ordered Hf0.5Zr0.5CoNiIn (space group #115) | DFT (LDA) (remark: doubtful) | ΔH_mix relative to HfCoNiIn (F-43m) and ZrCoNiIn (F-43m): 0.101 meV per atom